Simulation summary

Within HSE06, a defect pair of a niobium substitutional on zirconium and a silicon substitutional on zirconium in baddeleyite (zirconium(IV) oxide) (most stable geometry for each charge state) (remark: the supercell may bias an open shell's anisotropy; not checked against measurements) is found to have a lowest principal elastic dipole moment at charge 0 (positive sign: defect expands the lattice) of -22.1 eV, a second-largest principal component of the elastic dipole tensor for charge state 0 (positive if the defect expands the lattice) of 2.0 eV and a largest eigenvalue of the defect force-dipole tensor at charge 0 (positive when the defect expands the lattice) of 4.1 eV.

Within HSE06, a defect pair of a carbon substitutional on arsenic and the lithium interstitial in zinc-blende gallium monoarsenide (most stable geometry for each charge state) is found to have a lowest principal elastic dipole moment at charge 0 (positive sign: defect expands the lattice) of -9.7 eV, a second-largest principal component of the elastic dipole tensor for charge state 0 (positive if the defect expands the lattice) of -8.8 eV and a largest eigenvalue of the defect force-dipole tensor at charge 0 (positive when the defect expands the lattice) of -8.8 eV.

Within DD-r²SCAN, a technetium substitutional on zinc in zincite (zinc monoxide) (most stable geometry for each charge state) (remark: not checked against measurements) is found to have a lowest principal value of the defect elastic dipole, q = +3, Fermi energy at the valence-band maximum (expansion positive) of 11.1 eV, a middle principal elastic dipole moment at charge +3, Fermi level at VBM (sign convention: positive expands the crystal) of 18.7 eV and a most positive principal value of the elastic dipole tensor for charge state +3, Fermi level pinned at the VBM (positive for an expansive defect) of 18.7 eV.

Within HSEsol, a defect pair of a lanthanum substitutional on hafnium and a phosphorus substitutional on silicon in zircon-type hafnium(IV) silicate (most stable geometry for each charge state) (remark: the supercell may bias an open shell's anisotropy; not checked against measurements) is found to have a lowest principal value of the defect elastic dipole, q = +1, Fermi energy at the valence-band maximum (expansion positive) of 19.4 eV, a middle principal elastic dipole moment at charge +1, Fermi level at VBM (sign convention: positive expands the crystal) of 20.3 eV and a most positive principal value of the elastic dipole tensor for charge state +1, Fermi level pinned at the VBM (positive for an expansive defect) of 23.9 eV.

Sn on Si's site next to Zr on Si's site in α-quartz SiO2 (P3221) (in its lowest form at each charge) was studied in HSE06 (remark: the supercell may bias an open shell's anisotropy; not checked against measurements), where its lowest principal value of the defect elastic dipole, q = +1, Fermi energy at the valence-band maximum (expansion positive) equals -5.5 eV, its middle principal elastic dipole moment at charge +1, Fermi level at VBM (sign convention: positive expands the crystal) equals 1.2 eV and its most positive principal value of the elastic dipole tensor for charge state +1, Fermi level pinned at the VBM (positive for an expansive defect) equals 11.2 eV.

La on Zr's site next to Ti on Hf's site in HfZrO4 (Pc) (an ordered alloy, in its lowest form at each charge) was studied in DD-r²SCAN (remark: the supercell may bias an open shell's anisotropy; not checked against measurements), where its lowest principal value of the defect elastic dipole, q = -2, Fermi energy at the valence-band maximum (expansion positive) equals 12.8 eV, its middle principal elastic dipole moment at charge -2, Fermi level at VBM (sign convention: positive expands the crystal) equals 17.5 eV and its most positive principal value of the elastic dipole tensor for charge state -2, Fermi level pinned at the VBM (positive for an expansive defect) equals 26.8 eV.

Al on Si's site next to a vacancy of Si in diamond cubic Si (Fd-3m) (in its lowest form at each charge) was studied in HSE06, where its lowest principal elastic dipole moment at charge 0 (positive sign: defect expands the lattice) equals -18.5 eV, its second-largest principal component of the elastic dipole tensor for charge state 0 (positive if the defect expands the lattice) equals -9.2 eV and its largest eigenvalue of the defect force-dipole tensor at charge 0 (positive when the defect expands the lattice) equals -3.3 eV.

Within RPBE, the chromium–vacancy pair in columbium (Im-3m) (lowest-energy structure on the migration pathway) (remark: the same calculation in PBEsol missed its lab check) is found to have an algebraically smallest eigenvalue of Pij, the elastic dipole tensor (positive if the crystal expands) of -15.0 eV, a P2, elastic dipole tensor eigenvalue with P1 ≤ P2 ≤ P3 (positive for expansion) of -15.0 eV and a largest eigenvalue of the defect force-dipole tensor (positive when the defect expands the lattice) of -14.2 eV.